DFT results

Calculations on CH$_3$C(CH$_2$)CH$_3$ adsorbed on Al-terminated D023-ZrAl$_3$(110) with rev-vdW-DF2 yield a nearest surface Al distance from adsorbate C of 2.01 Å and a maximum C-C bond length within the adsorbate of 1.54 Å.
Calculations on cyclo[CH$_2$CH$_2$CHCHCH]* on Al-terminated Ni$_2$Al$_3$(10-11) with rev-vdW-DF2 yield a nearest surface Al distance from adsorbate C of 2.02 Å and a maximum C-C bond length within the adsorbate of 1.56 Å.